First-principles data

* Mg3Pd2CuGa3 in P-62m: PET-OMat-S (machine-learned potential) B0 80 GPa
* trigonal lead selenide in P3m1: LDA (remark: without LO-TO splitting) highest Γ-point phonon frequency 116 cm^-1 [observed: PbSe (Fm-3m): zone-centre TO phonon 44 cm⁻¹ (300 K)]
* Mg2SeTe in R3m: mBEEF volume per atom 29.8 Å3/atom
* hexagonal titanium arsenide in P6̄m2: MACE-MPA-0 (machine-learned potential) lowest Γ-point phonon frequency excluding acoustic modes (imaginary reported as negative) 190.6 cm^-1
* tetragonal AlGa₂InAs₄ in I4̄2m: sX-LDA computed electronic band gap 1.29 eV
* monoclinic PtZrHfSe₆ in Cm: GW (G0W0@HSE06) computed electronic band gap 1.43 eV
* orthorhombic Mo₂SiP in Pmn2₁: PET-MAD-S 1.6 (machine-learned potential) volume per atom 14.6 Å3/atom
* monoclinic InKSiGeO₆ in C2: AK13 (remark: doubtful) direction-averaged hole mass mh (harmonic mean) 5.076 m0